Computed values

NiSi in Pnma, C migration by the interstitial mechanism, in the slowest direction, along [010] by RPBE + harmonic transition-state theory on rescaled r2SCAN geometries and vibrations (remark: not checked against measurements; one hop wasn't confirmed by a DFT saddle, so a barrier may be higher; reaching this path from the most stable site may cost more) => log₁₀ D (D in m²/s) at 100 °C -19.0, log₁₀ D (D in m²/s) at 400 °C -13.3, log₁₀ D (D in m²/s) at 800 °C -10.6, diffusion E_a (local Arrhenius slope, 400 °C) 0.96 eV, log10 D_0 (D_0 in m²/s, T = 400 °C) -6.1
V2N in P-31m, B migration by the interstitial mechanism, in the fastest direction, within the (001) plane by r2SCAN + harmonic transition-state theory (remark: not checked against measurements; the lowest interstitial has a host atom off its site, which may take a high barrier to reach; in the undisturbed crystal it would dissolve less, bind to vacancies more strongly and perhaps move faster; one saddle of the network is mostly a move of host atoms, with an assumed prefactor) => log₁₀ D (D in m²/s) at 100 °C -38.6, log₁₀ D (D in m²/s) at 400 °C -24.2, log₁₀ D (D in m²/s) at 800 °C -17.6, diffusion E_a (local Arrhenius slope, 400 °C) 2.39 eV, log10 D_0 (D_0 in m²/s, T = 400 °C) -6.3
Hf in P63/mmc, Cl migration by the interstitial mechanism, in the slowest direction, along [001] by RPBE + harmonic transition-state theory on rescaled r2SCAN geometries and vibrations (remark: not checked against measurements) => log₁₀ D (D in m²/s) at 100 °C -33.1, log₁₀ D (D in m²/s) at 400 °C -21.0, log₁₀ D (D in m²/s) at 800 °C -15.4, diffusion E_a (local Arrhenius slope, 400 °C) 2.01 eV, log10 D_0 (D_0 in m²/s, T = 400 °C) -6.0
tungsten hemicarbide in P-31m, F diffusing interstitially, in the (001) plane, along the fastest axis by r2SCAN+rVV10 + harmonic transition-state theory on rescaled r2SCAN geometries and vibrations (remark: not checked against measurements; most of the impurity would be trapped at vacancies, so a measured diffusivity would be lower; reaching this path from the most stable site may cost more) => log₁₀ D (D in m²/s) at 100 °C -24.8, log₁₀ D (D in m²/s) at 400 °C -16.7, log₁₀ D (D in m²/s) at 800 °C -13.0, diffusion E_a (local Arrhenius slope, 400 °C) 1.35 eV, log10 D_0 (D_0 in m²/s, T = 400 °C) -6.6
MoP in P-6m2, B migration by the interstitial mechanism, in the slowest direction, within the (001) plane by PBEsol + harmonic transition-state theory on rescaled r2SCAN geometries and vibrations (remark: not checked against measurements; most of the impurity would be trapped at vacancies, so a measured diffusivity would be lower) => log₁₀ D (D in m²/s) at 100 °C -32.7, log₁₀ D (D in m²/s) at 400 °C -21.1, log₁₀ D (D in m²/s) at 800 °C -15.7, diffusion E_a (local Arrhenius slope, 400 °C) 1.94 eV, log10 D_0 (D_0 in m²/s, T = 400 °C) -6.6
molybdenum monocarbide in P-6m2, F diffusing interstitially, via kick-out of C by F, along the fastest diffusion direction, [001] by r2SCAN + harmonic transition-state theory (remark: not checked against measurements; most of the impurity would be trapped at vacancies, so a measured diffusivity would be lower) => log₁₀ D (D in m²/s) at 100 °C -41.8, log₁₀ D (D in m²/s) at 400 °C -26.0, log₁₀ D (D in m²/s) at 800 °C -18.7, diffusion E_a (local Arrhenius slope, 400 °C) 2.61 eV, log10 D_0 (D_0 in m²/s, T = 400 °C) -6.4
TiSi2 in Cmcm, B migration by the interstitial mechanism, on the way B takes a site of Si and pushes that atom out, in the fastest direction, along [001] by r2SCAN+rVV10 + harmonic transition-state theory on rescaled r2SCAN geometries and vibrations (remark: not checked against measurements; one hop wasn't confirmed by a DFT saddle, so a barrier may be higher; most of the impurity would be trapped at vacancies, so a measured diffusivity would be lower; reaching this path from the most stable site may cost more) => log₁₀ D (D in m²/s) at 100 °C -24.5, log₁₀ D (D in m²/s) at 400 °C -16.3, log₁₀ D (D in m²/s) at 800 °C -12.4, diffusion E_a (local Arrhenius slope, 400 °C) 1.37 eV, log10 D_0 (D_0 in m²/s, T = 400 °C) -6.0
ruthenium oxide in P4_2/mnm, B diffusing interstitially, parallel to [001], where diffusion is fastest by RPBE + harmonic transition-state theory on rescaled r2SCAN geometries and vibrations (remark: not checked against measurements; run without spin, though r2SCAN would give the crystal moments) => log₁₀ D (D in m²/s) at 100 °C -22.3, log₁₀ D (D in m²/s) at 400 °C -15.1, log₁₀ D (D in m²/s) at 800 °C -11.7, diffusion E_a (local Arrhenius slope, 400 °C) 1.21 eV, log10 D_0 (D_0 in m²/s, T = 400 °C) -6.0
tungsten monocarbide in P-6m2, S diffusing interstitially, S replacing C at rest, the C atom expelled, D along [001] (slowest direction) by r2SCAN + harmonic transition-state theory (remark: not checked against measurements; the small cell strains the saddle, raising its energy; a lower path may have been missed; most of the impurity would be trapped at vacancies, so a measured diffusivity would be lower) => log₁₀ D (D in m²/s) at 100 °C -76.0, log₁₀ D (D in m²/s) at 400 °C -45.3, log₁₀ D (D in m²/s) at 800 °C -31.1, diffusion E_a (local Arrhenius slope, 400 °C) 5.10 eV, log10 D_0 (D_0 in m²/s, T = 400 °C) -7.2
rhodium monosilicide in Pnma, He diffusing interstitially, via kick-out of Si by He, along [100], the slowest diffusion direction by r2SCAN+rVV10 + harmonic transition-state theory on rescaled r2SCAN geometries and vibrations (remark: not checked against measurements) => log₁₀ D (D in m²/s) at 100 °C -22.5, log₁₀ D (D in m²/s) at 400 °C -14.9, log₁₀ D (D in m²/s) at 800 °C -11.5, diffusion E_a (local Arrhenius slope, 400 °C) 1.25 eV, log10 D_0 (D_0 in m²/s, T = 400 °C) -5.6